Computed values

When the aqueous cleavage of the Si-O bond of Si(OH)3-OAl(OH)3⁻ (a cluster model of a silicate of Al) by F⁻ (3 further explicit waters, etchant at 1 mol/L, associative path) is calculated with ωB97M-V/SMD//B3LYP-D4 (remark: this method missed its lab check; continuum solvation is poor at so high a charge; the metal has fewer neighbors than in many solids, so may react far more easily than its film; the metal may hold too few waters; forms with a further bridge, which can be much lower, were left out), the gas-phase electronic part of the Gibbs energy barrier at 25 °C is 243.3 kJ/mol, the continuum solvation part of the Gibbs energy barrier at 25 °C is -237.3 kJ/mol, the zero-point part of the Gibbs energy barrier at 25 °C is 14.2 kJ/mol, the thermal enthalpy part of the Gibbs energy barrier at 25 °C is -10.4 kJ/mol and the entropic (-TΔS) part of the Gibbs energy barrier at 25 °C is 80.1 kJ/mol.
We ran PBEsol on r²SCAN+rVV10 geometries on a rock-salt ZnO supercell with 1 of its 16 Zn atoms replaced by Be (stress-free, space group R3m, pseudocubic axes a ≤ b ≤ c) (remark: not checked against measurements) and found that its mean Born effective charge of O along a is -2.36 e, its mean Born effective charge of O along b is -2.36 e and its mean Born effective charge of O along c is -2.36 e.
We ran HSE06 on a nearest-neighbor Au$_\text{Si}$–Na$_\text{i}$ pair in diamond cubic Si (space group No. 227) (charge -1, spin 1/2, about C1 symmetry, nucleus: Si with 4 Si at 2.33 to 2.36 Å, 5.94 Å from the atom with the most spin) (remark: the isotropic part lacks core polarization) and found that its principal ²⁹Si hyperfine value (smallest in size) is -18.7 MHz, its principal ²⁹Si hyperfine value (middle in size) is -19.3 MHz and its principal ²⁹Si hyperfine value (largest in size) is -29.7 MHz.
We ran PBE0-D3(BJ)/SMD//B3LYP-D4 on the NH$_3$-assisted Ge-Si hydrolysis step in aqueous etching of SiGe (modeled by the GeH$_2$(OH)-SiH$_3$ cluster) (3 further explicit waters, etchant at 1 mol/L, direct path with no adduct) (remark: this method missed its lab check; ωB97M-V's barriers for Ge and SiGe are far above those from measured etch rates) and found that its Gibbs energy barrier at 25 °C (largest rise from the reactants or any minimum reached first) is 122.4 kJ/mol and its log10 of the Eyring rate per bond in s⁻¹ (25 °C, 1 mol/L of etchant) is -8.7.